Simulation summary

With r2SCAN, we obtain for a Ga atom (bonded to 4 O; 3.69 Å from the defect) at interstitial H (charge -1; as H on metal; nearest metals Zn at 1.6 Å, Zn at 1.8 Å, In at 2.7 Å, Zn at 3.2 Å and Zn at 3.6 Å) in InGaZnO₄ (amorphous, quench rate = 270 K/ps) (remark: such values missed their lab check; a learned potential made the glass; the structure isn't a minimum in HSE06; usually not the lowest form at this charge) a ⁷¹Ga C_Q of 17.8 MHz and a quadrupolar asymmetry of 0.70.